Simulation summary

band alignment in G0W0 (on r2SCAN's bands) predicts that the (110) surface of Ti3Sn2O10 (P-421m) (against: TiO2) has a G0W0 hole injection barrier from rutile TiO2 of 0.17 eV.